formula, symmetry, functional, atomic volume [Å³/atom]
LiMg11HgAu5Al6O24, P-1, r2SCAN+rVV10, 10
orthorhombic Hf2RhIr, Cmcm, DFT (r2SCAN), 18
NaPbZrVO6, R3m, DFT (r2SCAN), 13
orthorhombic KInAs4, Fdd2, DFT (r2SCAN), 27
PdO2, Pnnm, rev-vdW-DF2, 11
W2TeS3, Pm, r2SCAN+rVV10, 20
tetragonal KBaMgGaSe4, I-4, DFT (r2SCAN), 29
rhombohedral Co3Ni4Si13As, R3, DFT (r2SCAN), 13
Ir2PtInSn2, Amm2, DFT (r2SCAN), 20
hexagonal Mg2HfB6, P6/mmm, DFT (r2SCAN), 10
Pd2PoTe, P-6m2, DFT (PBEsol), 22
tetragonal HfPd2Ag3, P4/nmm, DFT (r2SCAN), 17